Relaxed structures from a DFT study of these cases:
- C on O's site with added H near the interface of amorphous HfO2 on amorphous InGa3Zn2O8
- C on O's site near the interface of amorphous HfO2 on amorphous InGa3Zn2O8

They can include metastable forms and reference structures, such as a clean host or a free molecule. Learned potentials proposed many of the starting structures, and made any amorphous part.

A periodic cell (CGa30HHf40In10O159Zn20, charge +3), relaxed in HSE06:
261
Lattice="11 0 0 0 11 0 0 0 25.96" pbc="T T T"
Ga 0.899 4.859 0.192
O 0.635 1.302 0.4
Ga 1.853 9.31 0.566
O 4.548 5.724 0.693
O 0.668 7.924 0.736
O 4.347 10.964 0.671
O 10.273 5.818 0.929
O 3.514 8.44 0.921
Zn 4.779 1.885 0.99
In 9.768 2.407 1.124
O 7.682 9.936 1.319
Zn 7.288 0.832 1.712
O 1.852 5.479 1.695
O 7.236 5.847 1.663
Zn 7.117 7.939 1.808
In 9.765 9.82 1.863
O 1.009 10.302 1.921
Zn 5.753 4.563 2.049
Ga 1.414 1.256 2.14
O 6.234 2.595 2.142
Ga 4.537 9.75 2.114
O 3.165 1.993 2.176
Ga 0.522 6.749 2.265
O 9.103 7.788 2.325
O 0.612 2.994 2.41
O 9.34 0.833 2.499
Ga 8.919 5.552 2.522
In 3.484 6.744 2.461
O 8.904 3.682 2.556
Zn 2.647 3.813 2.697
O 5.258 8.039 2.87
O 5.792 0.022 3.013
O 1.719 7.826 3.16
O 4.276 4.882 3.351
O 3.338 10.143 3.448
O 10.601 5.753 3.543
Zn 7.557 2.837 3.625
Zn 4.069 0.981 3.689
Ga 1.502 9.639 3.706
Ga 0.206 4.04 3.904
O 10.319 9.617 4.017
O 1.185 0.71 4.052
O 8.162 6.032 4.259
In 10.108 0.769 4.513
In 9.092 7.907 4.474
Ga 6.779 10.599 4.477
O 1.941 4.263 4.575
Ga 5.518 7.81 4.713
O 7.142 8.835 4.678
O 3.518 6.86 4.861
O 8.057 0.903 4.967
O 10.287 2.909 5.028
O 6.654 3.508 5.135
Ga 3.529 5.01 5.145
O 3.721 1.887 5.29
Ga 7.248 5.154 5.551
O 1.66 9.348 5.577
O 5.92 6.387 5.764
O 5.921 0.167 6.003
In 1.945 1.135 5.996
Ga 2.814 8.052 6.039
Zn 5.127 2.8 6.17
O 4.622 8.638 6.34
O 9.761 7.855 6.439
O 10.845 0.294 6.578
Zn 0.021 9.3 6.633
Ga 7.502 1.019 6.777
Ga 10.511 3.304 6.794
O 4.137 4.452 6.834
Ga 4.798 10.307 7.128
O 10.55 5.085 7.169
O 1.141 2.584 7.281
O 7.984 5.14 7.264
O 3.099 10.963 7.425
Zn 5.64 7.187 7.46
O 6.349 2.206 7.622
O 9.154 2.256 7.595
Ga 9.171 6.545 7.58
O 2.09 7.477 7.635
O 8.363 10.704 7.833
Zn 1.023 5.885 7.88
Ga 9.973 0.575 8.248
O 7.412 7.565 8.28
In 7.751 3.532 8.632
O 5.847 10.256 8.63
Ga 4.301 4.619 8.721
O 0.411 9.804 8.68
Ga 7.503 9.335 8.86
Ga 2.229 10.262 8.889
Zn 1.915 2.494 8.955
O 4.584 6.609 9.03
O 10.247 6.877 9.145
Zn 5.617 1.304 9.236
O 2.357 5.389 9.247
O 3.835 2.887 9.37
Ga 2.821 7.335 9.389
O 6.101 4.596 9.48
O 3.464 9.09 9.591
O 2.049 0.697 9.98
Ga 10.742 8.636 9.989
O 9.933 0.996 10.102
O 7.203 2.043 10.135
O 8.961 9.277 10.148
In 6.487 6.528 10.163
O 8.981 4.132 10.359
Ga 9.676 5.843 10.611
O 1.346 7.781 10.63
O 6.413 8.649 10.608
O 1.134 3.026 10.659
O 4.95 0.463 10.846
Ga 4.834 9.654 10.777
Ga 1.865 4.717 10.919
Ga 8.317 0.912 11.053
Zn 0.574 0.471 11.17
In 3.456 1.799 11.22
O 8.286 6.823 11.2
Zn 7.151 3.517 11.502
O 0.14 5.276 11.59
Ga 7.999 8.751 11.716
In 10.281 3.102 11.828
O 0.14 9.668 11.892
O 5.88 6.004 12.325
O 7.844 10.636 12.271
O 4.373 8.991 12.444
O 8.243 2.122 12.534
Ga 1.129 8.129 12.541
O 4.477 3.105 12.567
C 6.564 4.994 12.7
O 0.056 1.433 12.842
O 2.771 0.777 12.896
Ga 3.182 4.609 12.856
O 2.12 6.523 13.091
H 4.803 2.522 13.278
O 10.557 7.396 13.274
Zn 5.712 7.884 13.331
O 7.576 8.261 13.423
Zn 10.395 10.559 13.462
O 1.58 3.73 13.552
O 9.765 4.144 13.611
Hf 0.264 5.54 13.739
Zn 3.413 10.088 13.678
O 6.804 4.857 13.963
Hf 7.508 0.859 14.104
Hf 1.683 1.801 14.209
O 1.941 8.739 14.23
O 4.014 5.226 14.436
Zn 8.931 7.596 14.527
O 5.86 2.115 14.796
O 9.026 10.802 14.829
Hf 3.035 7.062 14.894
O 0.603 0.07 15.033
O 4.905 7.9 15.087
O 6.148 10.609 15.179
O 8.574 2.226 15.331
Hf 8.649 4.234 15.329
O 9.772 5.973 15.27
O 3.375 2.464 15.389
Hf 5.167 3.922 15.415
O 1.427 5.795 15.455
O 3.154 10.702 15.535
O 0.71 2.409 15.984
Hf 4.713 0.782 16.226
Hf 10.093 1.102 16.159
O 7.848 7.776 16.308
Hf 1.397 9.595 16.295
O 6.899 4.698 16.419
Hf 6.165 8.958 16.417
O 2.647 7.92 16.683
O 10.824 8.006 16.674
Hf 0.086 5.98 16.919
O 9.844 4.28 17.013
Hf 2.288 3.004 17.183
O 4.378 3.948 17.22
O 10.415 10.45 17.343
O 6.102 1.41 17.629
O 4.904 10.02 17.633
O 5.438 7.483 17.773
Hf 9.163 8.655 17.752
O 3.595 1.623 17.889
O 1.579 4.722 17.942
Hf 6.789 6.066 17.939
O 7.558 9.888 17.868
O 9.604 1.764 18.003
O 2.179 10.124 18.007
Hf 3.543 8.302 18.49
O 1.223 2.03 18.643
O 8.379 6.954 18.751
Hf 5.308 2.906 18.859
Hf 10.437 3.485 18.91
O 10.751 5.899 18.935
O 1.639 7.761 19.213
Hf 6.546 0.148 19.307
Hf 10.132 0.267 19.329
O 6.013 4.889 19.252
Hf 2.766 0.537 19.437
O 3.689 6.409 19.512
O 10.108 9.024 19.489
O 8.854 4.361 19.847
O 6.987 2.231 19.865
Hf 1.7 5.793 19.875
O 4.757 1.041 20.033
O 3.483 9.583 20.123
O 0.884 10.906 20.292
O 8.377 10.946 20.254
O 4.192 3.484 20.424
O 10.038 2.019 20.476
O 0.706 4.017 20.47
Hf 9.453 6.253 20.483
Hf 0.876 8.889 20.699
O 6.237 9.774 20.913
Hf 4.634 5.375 21.121
O 2.478 1.666 21.2
O 0.297 6.861 21.302
Hf 7.766 3.343 21.369
O 8.245 7.616 21.382
Hf 0.654 2.282 21.609
O 2.612 5.68 21.696
O 6.573 4.93 21.81
Hf 8.158 9.598 21.846
O 5.311 7.202 21.922
Hf 4.479 9.122 21.901
O 10.31 9.54 22.001
Hf 4.3 2.081 22.074
O 2.333 8.486 22.141
O 9.002 5.262 22.243
O 6.308 2.237 22.528
O 4.329 0.022 22.562
O 4.227 4.041 22.882
Hf 7.189 6.624 22.876
O 8.765 2.727 23.033
Hf 1.676 6.804 23.106
O 0.514 3.452 23.203
O 0.491 0.923 23.276
O 7.185 8.665 23.448
O 8.694 10.696 23.547
Hf 10.699 10.174 23.845
Hf 9.675 4.347 23.949
O 0.341 8.219 23.968
O 4.334 8.938 24.031
O 3.219 1.736 24.064
Hf 7.156 2.172 24.445
O 5.838 5.957 24.417
O 3.15 6.38 24.389
O 0.345 5.785 24.488
O 8.619 6.418 24.506
Hf 3.956 10.872 24.591
O 6.117 0.293 24.705
Hf 1.31 2.187 24.717
Hf 4.17 4.475 24.802
O 1.961 10.28 24.984
O 8.054 3.897 25.113
Hf 7.507 9.916 25.162
O 5.441 2.998 25.398
Hf 10.22 7.337 25.397
Hf 4.676 7.453 25.366
O 2.363 3.837 25.494
O 10.712 3.485 25.576
O 9.624 9.362 25.563
Zn 7.265 5.52 25.756
O 8.26 1.254 25.917
O 6.392 8.283 25.937

A periodic cell (CGa30HHf40In10O159Zn20, charge +2, net moment 1 μB), relaxed in HSE06:
261
Lattice="11 0 0 0 11 0 0 0 25.96" pbc="T T T"
Ga 0.91 4.834 0.184
O 0.647 1.281 0.41
Ga 1.853 9.298 0.578
O 4.553 5.707 0.695
O 0.674 7.907 0.723
O 4.346 10.957 0.667
O 10.277 5.802 0.921
O 3.519 8.432 0.908
Zn 4.783 1.872 1.001
In 9.773 2.4 1.131
O 7.691 9.927 1.317
Zn 7.292 0.824 1.71
O 1.856 5.462 1.683
O 7.242 5.842 1.672
Zn 7.124 7.935 1.814
In 9.772 9.817 1.872
O 1.014 10.287 1.94
O 6.241 2.596 2.137
Zn 5.758 4.561 2.078
Ga 4.535 9.753 2.112
Ga 1.418 1.241 2.157
O 3.169 1.985 2.185
Ga 0.529 6.739 2.252
O 9.113 7.786 2.329
O 0.609 2.975 2.414
O 9.34 0.834 2.507
Ga 8.932 5.554 2.53
In 3.483 6.743 2.451
O 8.909 3.681 2.557
Zn 2.663 3.806 2.704
O 5.249 8.05 2.857
O 5.789 0.033 3.01
O 1.728 7.824 3.129
O 4.267 4.909 3.356
O 10.62 5.745 3.531
O 3.341 10.14 3.455
Zn 7.568 2.825 3.633
Zn 4.061 0.976 3.713
Ga 1.513 9.62 3.739
Ga 0.216 4.037 3.898
O 10.306 9.634 4.02
O 1.191 0.709 4.075
O 8.204 6.047 4.263
In 10.109 0.786 4.531
In 9.075 7.94 4.486
Ga 6.775 10.633 4.486
O 1.949 4.249 4.564
Ga 5.462 7.865 4.707
O 7.12 8.864 4.665
O 3.489 6.891 4.885
O 8.046 0.953 4.962
O 10.292 2.949 5.053
O 6.621 3.567 5.081
Ga 3.503 5.049 5.158
O 3.716 1.911 5.295
Ga 7.244 5.19 5.528
O 1.63 9.275 5.593
O 5.923 6.427 5.706
O 5.914 0.202 6.004
In 1.928 1.213 6.023
Ga 2.783 8.008 6.143
Zn 5.098 2.884 6.157
O 4.597 8.679 6.337
O 9.743 7.892 6.447
O 10.833 0.328 6.573
Zn 0.017 9.326 6.669
Ga 7.483 1.074 6.785
Ga 10.504 3.385 6.817
O 4.116 4.514 6.835
Ga 4.759 10.358 7.118
O 1.109 2.629 7.317
O 10.578 5.127 7.333
O 7.971 5.202 7.252
Zn 5.7 7.236 7.397
O 3.046 10.978 7.397
O 6.358 2.319 7.563
O 9.147 2.313 7.589
Ga 9.168 6.598 7.604
O 2.083 7.434 7.741
O 8.345 10.763 7.835
Ga 9.964 0.636 8.244
Zn 0.966 5.904 8.302
O 7.404 7.654 8.276
In 7.742 3.599 8.625
O 5.786 10.402 8.628
O 0.402 9.855 8.672
Ga 4.278 4.671 8.76
O 4.59 6.634 8.869
Ga 7.46 9.427 8.884
Ga 2.217 10.329 8.911
Zn 1.853 2.655 9.007
Zn 5.503 1.505 9.165
O 3.838 2.894 9.179
O 10.217 6.926 9.195
Ga 2.894 7.389 9.478
O 6.093 4.62 9.614
O 2.421 5.488 9.642
O 3.482 9.177 9.608
O 2.007 0.783 9.971
O 7.24 1.995 10.036
Ga 10.737 8.721 10.012
O 9.954 1.05 10.095
In 6.331 6.683 10.178
O 8.968 9.333 10.154
O 8.922 4.15 10.386
O 6.443 8.88 10.54
Ga 9.574 5.88 10.625
O 1.339 7.874 10.607
Ga 4.864 9.917 10.709
O 4.893 0.741 10.82
O 1.229 3.153 10.764
Ga 8.337 0.913 11.044
Zn 0.57 0.495 11.186
In 3.353 2.021 11.208
O 8.168 6.865 11.168
Zn 7.109 3.423 11.402
Ga 1.922 4.817 11.426
O 0.014 5.323 11.61
Ga 7.981 8.795 11.711
O 3.613 4.023 11.783
O 4.979 6.75 11.796
In 10.291 3.153 11.855
O 0.136 9.688 11.889
O 7.893 10.646 12.294
O 4.468 9.446 12.427
O 8.174 2.114 12.52
Ga 1.118 8.091 12.487
Ga 4.797 5.126 12.557
H 7.435 5.501 12.595
O 10.96 1.416 12.84
O 2.079 6.352 12.846
O 2.748 0.992 12.9
C 6.72 4.736 12.914
Zn 5.6 8.09 13.163
O 10.54 7.439 13.298
O 1.283 3.772 13.359
O 7.515 8.215 13.386
Zn 10.388 10.531 13.469
O 9.639 4.178 13.622
Zn 3.325 10.263 13.63
Hf 0.183 5.531 13.74
Hf 7.502 0.835 14.12
Hf 1.585 1.999 14.138
O 2.027 8.641 14.094
O 6.901 4.357 14.172
O 4.244 5.225 14.393
Zn 8.904 7.585 14.499
Hf 3.071 6.959 14.757
O 9.025 10.749 14.839
O 5.812 1.965 14.872
O 0.636 0.027 15.027
O 4.906 7.872 14.987
O 6.205 10.519 15.2
O 9.773 5.95 15.32
O 8.592 2.16 15.354
O 3.301 2.534 15.357
Hf 8.662 4.169 15.405
O 1.456 5.77 15.385
Hf 5.145 3.78 15.451
O 3.188 10.606 15.533
O 0.683 2.402 15.98
Hf 4.748 0.648 16.24
Hf 10.113 1.02 16.154
Hf 1.46 9.527 16.235
O 7.891 7.749 16.265
Hf 6.166 8.833 16.343
O 6.909 4.599 16.543
O 2.705 7.832 16.587
O 10.877 7.967 16.681
Hf 0.145 5.948 16.911
O 9.908 4.249 17.061
Hf 2.305 2.942 17.182
O 4.373 3.864 17.28
O 10.401 10.393 17.359
O 4.92 9.909 17.597
O 6.11 1.325 17.659
O 5.435 7.377 17.716
Hf 9.175 8.602 17.734
O 3.593 1.52 17.858
O 1.627 4.683 17.928
O 7.56 9.804 17.894
O 9.619 1.716 18.005
Hf 6.777 5.971 17.998
O 2.194 10.034 17.972
Hf 3.558 8.229 18.431
O 1.23 1.962 18.642
O 8.386 6.892 18.739
Hf 5.309 2.822 18.88
Hf 10.456 3.431 18.907
O 10.784 5.859 18.935
O 1.661 7.697 19.182
Hf 6.569 0.069 19.302
Hf 10.142 0.215 19.323
O 6.007 4.819 19.334
Hf 2.773 0.46 19.421
O 3.714 6.355 19.511
O 10.112 8.943 19.493
O 7.001 2.173 19.878
O 8.871 4.315 19.854
Hf 1.728 5.737 19.863
O 4.76 0.981 20.027
O 3.513 9.514 20.086
O 0.901 10.828 20.261
O 8.392 10.893 20.257
O 4.181 3.42 20.438
O 10.058 1.962 20.485
O 0.738 3.963 20.463
Hf 9.471 6.216 20.465
Hf 0.881 8.82 20.667
O 6.25 9.719 20.92
Hf 4.652 5.317 21.127
O 2.482 1.587 21.194
O 0.316 6.813 21.299
Hf 7.77 3.299 21.367
O 8.253 7.571 21.378
Hf 0.673 2.242 21.607
O 2.627 5.636 21.696
O 6.585 4.878 21.849
Hf 8.174 9.55 21.844
O 5.324 7.154 21.921
Hf 4.482 9.069 21.881
O 10.323 9.5 21.991
Hf 4.3 2.027 22.073
O 2.344 8.444 22.122
O 9.024 5.234 22.24
O 6.308 2.189 22.53
O 4.334 10.97 22.555
O 4.233 3.994 22.889
Hf 7.206 6.583 22.878
O 8.766 2.695 23.035
Hf 1.689 6.768 23.095
O 0.522 3.415 23.202
O 0.499 0.889 23.278
O 7.207 8.624 23.455
O 8.707 10.662 23.539
Hf 10.71 10.138 23.832
Hf 9.683 4.316 23.944
O 0.354 8.185 23.958
O 4.339 8.899 24.022
O 3.222 1.691 24.054
Hf 7.157 2.146 24.445
O 5.849 5.93 24.426
O 3.161 6.349 24.385
O 0.356 5.754 24.483
O 8.629 6.383 24.508
Hf 3.962 10.83 24.585
O 6.124 0.26 24.703
Hf 1.318 2.152 24.72
Hf 4.181 4.451 24.802
O 1.965 10.254 24.986
O 8.06 3.871 25.112
Hf 7.52 9.889 25.159
O 5.444 2.968 25.395
Hf 10.23 7.312 25.388
Hf 4.686 7.426 25.367
O 2.374 3.804 25.489
O 10.722 3.46 25.575
O 9.634 9.336 25.557
Zn 7.276 5.491 25.768
O 8.267 1.235 25.916
O 6.397 8.267 25.94

A periodic cell (CGa30HHf40In10O159Zn20, charge +2, net moment 1 μB), relaxed in HSE06:
261
Lattice="11 0 0 0 11 0 0 0 25.96" pbc="T T T"
Ga 0.907 4.824 0.186
O 0.649 1.281 0.408
Ga 1.858 9.293 0.577
O 4.557 5.703 0.688
O 0.677 7.902 0.721
O 4.37 10.957 0.671
O 10.281 5.798 0.92
O 3.527 8.432 0.903
Zn 4.788 1.877 1
In 9.764 2.404 1.133
O 7.681 9.925 1.312
Zn 7.291 0.821 1.729
O 1.864 5.464 1.674
O 7.244 5.844 1.676
Zn 7.123 7.935 1.812
In 9.767 9.817 1.865
O 1.014 10.287 1.932
Zn 5.762 4.566 2.086
Ga 4.553 9.762 2.122
Ga 1.419 1.251 2.151
O 3.171 1.996 2.183
O 6.234 2.6 2.151
Ga 0.534 6.734 2.249
O 9.107 7.786 2.329
O 0.607 2.985 2.407
In 3.492 6.757 2.437
O 9.333 0.832 2.503
Ga 8.929 5.557 2.546
O 8.899 3.684 2.558
Zn 2.67 3.821 2.696
O 5.263 8.061 2.859
O 5.799 0.041 3.052
O 1.734 7.822 3.131
O 4.27 4.938 3.355
O 3.339 10.156 3.442
O 10.623 5.745 3.527
Zn 4.069 0.995 3.708
Zn 7.562 2.841 3.651
Ga 1.514 9.624 3.721
Ga 0.224 4.04 3.901
O 10.306 9.64 4.01
O 1.185 0.72 4.061
O 8.211 6.053 4.286
In 10.103 0.788 4.524
In 9.065 7.958 4.482
Ga 6.774 10.662 4.547
O 1.961 4.267 4.551
Ga 5.478 7.87 4.713
O 7.122 8.888 4.683
O 3.524 6.938 4.896
O 8.049 0.992 4.979
O 10.288 2.948 5.042
O 6.616 3.603 5.09
Ga 3.504 5.088 5.149
O 3.743 1.893 5.316
Ga 7.268 5.205 5.582
O 1.643 9.32 5.578
O 5.945 6.448 5.739
In 1.934 1.188 6
O 5.97 0.224 6.099
Ga 2.817 8.077 6.139
Zn 5.103 2.917 6.17
O 4.62 8.742 6.349
O 9.763 7.899 6.432
O 10.808 0.32 6.568
Zn 0.032 9.335 6.667
Ga 7.54 1.164 6.824
Ga 10.498 3.37 6.809
O 4.091 4.543 6.826
O 10.724 5.139 7.2
Ga 4.774 10.405 7.173
O 1.099 2.593 7.291
O 8.062 5.19 7.28
Zn 5.702 7.304 7.403
O 3.049 10.994 7.401
Ga 9.351 6.496 7.514
O 9.146 2.317 7.602
O 6.39 2.398 7.586
O 2.118 7.526 7.744
O 8.33 10.796 7.886
Zn 1.062 5.926 8.248
Ga 9.98 0.643 8.262
O 7.323 7.725 8.34
Ga 4.299 4.722 8.739
O 0.442 9.873 8.662
In 7.747 3.606 8.787
O 5.697 10.531 8.771
Zn 1.902 2.67 8.94
O 4.598 6.72 8.882
Ga 7.502 9.464 8.945
Ga 2.237 10.357 8.922
Zn 5.479 1.577 9.13
O 10.3 6.912 9.128
O 3.865 2.912 9.158
O 6.064 4.683 9.538
Ga 2.945 7.466 9.476
O 2.477 5.52 9.58
O 3.506 9.269 9.706
O 2.041 0.823 9.965
O 7.327 1.866 10.048
Ga 10.809 8.715 9.987
O 10.043 1.064 10.11
O 9.049 9.276 10.129
O 9.183 4.144 10.215
In 6.373 6.716 10.157
Ga 9.629 5.889 10.555
O 1.387 7.847 10.598
O 6.54 9.013 10.613
O 1.304 3.222 10.703
Ga 4.96 10.077 10.711
O 5.006 1.022 11.02
Ga 8.476 0.87 11.121
Zn 0.652 0.466 11.244
In 3.244 2.119 11.222
O 8.214 6.827 11.162
Ga 1.952 4.932 11.352
Zn 6.308 2.518 11.645
O 0.07 5.384 11.581
In 10.395 3.2 11.73
Ga 8.101 8.722 11.729
O 3.589 4.105 11.76
O 5.052 6.783 11.805
O 0.207 9.671 11.873
H 7.494 4.635 12.194
O 4.605 9.632 12.448
O 8.347 10.517 12.386
Ga 4.839 5.146 12.527
Ga 1.124 8.093 12.491
O 7.845 1.88 12.637
O 2.611 0.956 12.827
O 10.838 1.437 12.795
C 6.618 4.305 12.754
O 2.09 6.356 12.84
Zn 5.611 8.15 13.149
O 1.217 3.726 13.342
O 10.546 7.442 13.302
O 7.523 8.19 13.396
Zn 10.23 10.509 13.402
O 9.589 4.152 13.509
Zn 3.297 10.274 13.605
Hf 0.165 5.505 13.702
Hf 1.506 1.96 14.14
O 6.848 4.198 14.06
O 2.067 8.641 14.07
Hf 7.48 0.736 14.265
O 4.268 5.234 14.354
Zn 8.897 7.552 14.511
Hf 3.063 6.934 14.744
O 5.764 1.889 14.947
O 0.573 0.001 14.972
O 4.891 7.857 14.963
O 8.989 10.649 14.997
O 6.141 10.433 15.212
O 3.218 2.58 15.295
Hf 8.626 4.124 15.306
O 9.75 5.89 15.265
O 8.581 2.114 15.374
Hf 5.099 3.741 15.412
O 1.431 5.748 15.356
O 3.119 10.644 15.511
O 0.647 2.365 15.99
Hf 10.098 0.965 16.18
Hf 1.434 9.518 16.219
Hf 4.726 0.566 16.281
O 7.868 7.665 16.297
Hf 6.15 8.754 16.345
O 6.889 4.6 16.435
O 2.677 7.819 16.569
O 10.834 7.924 16.654
Hf 0.105 5.901 16.878
O 9.854 4.218 17.028
Hf 2.288 2.913 17.159
O 4.365 3.818 17.252
O 10.452 10.356 17.388
O 4.88 9.836 17.569
O 6.105 1.264 17.679
O 5.415 7.315 17.701
Hf 9.165 8.572 17.741
O 3.58 1.494 17.847
O 1.595 4.646 17.9
Hf 6.795 5.934 17.94
O 7.547 9.768 17.905
O 9.59 1.672 18.022
O 2.193 10.011 17.955
Hf 3.537 8.2 18.414
O 1.212 1.925 18.63
O 8.372 6.866 18.744
Hf 5.307 2.793 18.866
Hf 10.437 3.399 18.879
O 10.768 5.84 18.909
O 1.649 7.677 19.177
Hf 6.585 0.054 19.329
Hf 10.151 0.189 19.338
O 6.015 4.78 19.274
Hf 2.765 0.432 19.418
O 3.695 6.314 19.486
O 10.096 8.911 19.501
O 8.868 4.284 19.843
Hf 1.71 5.712 19.843
O 6.998 2.148 19.88
O 4.753 0.955 20.024
O 3.517 9.486 20.074
O 0.911 10.79 20.264
O 8.4 10.874 20.274
O 4.188 3.4 20.425
O 0.723 3.946 20.438
O 10.06 1.939 20.488
Hf 9.46 6.188 20.45
Hf 0.871 8.786 20.671
O 6.253 9.703 20.934
Hf 4.639 5.301 21.103
O 2.476 1.579 21.182
O 0.305 6.782 21.29
Hf 7.767 3.284 21.367
O 8.256 7.548 21.379
Hf 0.671 2.242 21.602
O 2.616 5.613 21.678
O 6.575 4.867 21.817
O 5.314 7.136 21.909
Hf 4.476 9.053 21.876
Hf 8.178 9.525 21.852
O 10.326 9.483 21.995
Hf 4.296 2.012 22.065
O 2.341 8.418 22.114
O 9.007 5.205 22.229
O 6.302 2.18 22.528
O 4.321 10.956 22.55
O 4.226 3.983 22.877
Hf 7.199 6.562 22.867
O 8.76 2.682 23.039
Hf 1.686 6.742 23.088
O 0.52 3.412 23.196
O 0.498 0.882 23.275
O 7.207 8.601 23.456
O 8.711 10.643 23.543
Hf 10.715 10.127 23.833
Hf 9.676 4.31 23.943
O 0.361 8.173 23.957
O 4.339 8.89 24.018
O 3.223 1.682 24.051
Hf 7.155 2.137 24.445
O 5.851 5.915 24.419
O 3.164 6.337 24.373
O 0.355 5.743 24.48
O 8.635 6.367 24.496
Hf 3.969 10.823 24.583
O 6.127 0.247 24.688
Hf 1.317 2.146 24.715
Hf 4.18 4.44 24.79
O 1.971 10.251 24.987
O 8.055 3.866 25.112
Hf 7.518 9.877 25.157
O 5.443 2.96 25.39
Hf 10.233 7.302 25.386
Hf 4.689 7.417 25.36
O 2.372 3.798 25.483
O 10.717 3.452 25.571
O 9.636 9.326 25.559
Zn 7.279 5.49 25.77
O 8.258 1.233 25.922
O 6.402 8.251 25.934
